DFT results

compound & functional & shortest Rh-Rh bond length at the adsorbate/surface interface [Å] & nearest surface Rh distance from adsorbate Cl [Å] & Rh–Cl bond length in the adsorbate [Å] & Rh–P bond length in the adsorbate [Å] & F–P bond length in the adsorbate [Å] \\
\hline
RhCl(PF3) adsorbed on Rh(100) & rev-vdW-DF2 & 2.60 & 2.36 & 2.36 & 2.16 & 1.58 \\